Calculated properties

crystal; space group; system; method; remark; result
the reactant complex of the gas-phase abstraction Ga(C2H5)3 + Cl → Ga(C2H4)(C2H5)2 + HCl; -; doublet; r2SCAN-D4//ωB97X-D3(BJ); not checked against measurements; enthalpy relative to the separated reactants at 298 K -233.8 kJ/mol
B-Ta2O5; C2/c, No. 15; Bi substituting for Ta (BiTa); DD-RSH-CAM; this charge state isn't settled; "nearest-neighbor Bi-O distance (charge state +2) 1.96 angstrom; displacement of Bi from the lattice site in charge state +2 0.27 angstrom"
Pt_i in a-SiCN:H ([H] = 39 at.%); -; mean over the most stable site of each cell; DD-PBE0 on r2SCAN geometries; "not checked against measurements; the glass is a bond-switching model; charge or spin leaves the guest in some cells; this method may prefer other sites; inside a band"; charge-state transition level (+3/+2) referenced to the VBM -0.39 eV
Al3Sc; Pm-3m, No. 221; Be in solid solution, rich limits from the elemental reference phases or the onset of spontaneous vacancy formation, neglecting secondary compound phases; optB86b-vdW on r2SCAN geometries; the same calculation in r2SCAN missed its lab check; "activation energy for Al-vacancy-mediated diffusion at equilibrium under Al-rich conditions, referenced to the most stable site 2.51 eV; activation energy for Al-vacancy-mediated diffusion at equilibrium under Sc-rich conditions, referenced to the most stable site 1.87 eV"
the reaction RuF* → Ru* + F* on Ru/Si-terminated CsCl-type RuSi(110) precovered with 4.1 F per nm²; -; 0.97 nm² cell; harmonic transition-state theory on optB88-vdW//rev-vdW-DF2; "the same calculation in rev-vdW-DF2 missed its lab check on clean surfaces' barriers; the surface itself rearranges"; "log10 of the forward rate coefficient in s⁻¹ at 200 °C 3.5; log10 of the forward rate coefficient in s⁻¹ at 300 °C 5.0; log10 of the forward rate coefficient in s⁻¹ at 400 °C 6.1; log10 of the site-normalized backward rate constant in s⁻¹ at unit coverages, 300 °C 6.0"
amorphous mixed oxide of indium, gallium and zinc in the atomic proportions 3:2:1; -; "O atom (of a hydroxyl; neighbours In at 2.21 Å (which has 6 O), In at 2.22 Å (5 O), In at 2.55 Å (4 O); H at 0.969 Å; 0.97 Å from the defect) at interstitial H (charge -1; as a hydroxyl; nearest metals In at 2.6 Å, Ga at 2.6 Å, In at 2.6 Å, In at 2.6 Å and Ga at 2.9 Å)"; DFT (r2SCAN); "such values missed their lab check; a learned potential made the glass; it may ionize in a larger cell; metals trap two of the electrons, and in HSE06 such forms are almost never as stable as charge +1"; "¹⁷O C_Q -6.66 MHz; asymmetry parameter η of the electric field gradient tensor 0.15"
a single Ge adatom on bare NiAl(110); -; -; r2SCAN+rVV10; -; "shortest adatom–Ni bond length at the saddle point of the hop with the lowest activation energy 2.24 angstrom; Δz from the clean surface's topmost atom, at the saddle point of the hop with the lowest activation energy 1.91 angstrom; Bader charge at the saddle point of the lowest-barrier hop -0.13 e; abs(m_s) of the adatom from Hirshfeld partitioning, saddle point of the lowest-barrier hop 0.00 μ_B"
amorphous oxide of Ga and Zn in the atomic ratio 2:1; -; "Zn atom (with a share of the trapped electrons; neighbours O at 1.90, 1.97 and 2.03 Å; nearest metal Ga at 2.46 Å; 1.51 Å from the defect) at an O vacancy (charge 0; the missing O was bonded to 2 Ga and 1 Zn; nearest metals Zn at 1.5 Å, Ga at 1.6 Å, Ga at 1.8 Å, Ga at 3.1 Å and Ga at 3.3 Å)"; r2SCAN ΔSCF; "not checked against measurements; a learned potential made the glass"; Zn 2p binding energy relative to the average for zinc in the defect-free film 0.05 eV
bare Ru(0001); -; "band of the Ru-W stretch of W bonded to four F and three Ru (mixed with the Ru-F stretch of F bonded to Ru and W; one mode per cell) at the reacting site after the step WF5* → WF4* + F* (earlier: WF6 dissociates at its bond to F), 1.0 nm² cell"; DFT-PBEsol; "not checked against measurements; the product may have lower forms"; per-cell infrared absorption intensity for light polarized normal to the surface 7.7 km/mol
CH3C(N)NC on Al/Ru-terminated RuAl(110); -; -; RPBE//rev-vdW-DF2; the same calculation in rev-vdW-DF2 missed its lab check; reaction energy to form it from the gases CH4, NH3 and H2 4.84 eV
an adlayer of CHC on Al/Cu-terminated θ-CuAl2(101); -; 1.41 nm² cell; rev-vdW-DF2; -; "work function at an adsorbate density of 0.7 nm⁻² 4.46 eV; mean net charge per adsorbate from Bader analysis, coverage 0.7 per nm² -2.49 e; work function at an adsorbate density of 2.8 nm⁻² 4.18 eV; mean net charge per adsorbate from Bader analysis, coverage 2.8 per nm² -2.60 e; work function at an adsorbate density of 4.3 nm⁻² 4.02 eV; mean net charge per adsorbate from Bader analysis, coverage 4.3 per nm² -2.47 e"
the reaction MoCl4* → MoCl3* + Cl* on Si-terminated Mo3Si(110) precovered with 7.4 CH3 per nm²; -; 1.35 nm² cell; rev-vdW-DF2; "this method missed its lab check on clean surfaces' barriers; the layer has a lower arrangement that the search missed; the layer rearranges into a higher form than its reference, and a lower one may exist"; "activation energy from the adsorbed reactant 1.00 eV; apparent activation barrier, referenced to the gas-phase reactant 0.66 eV"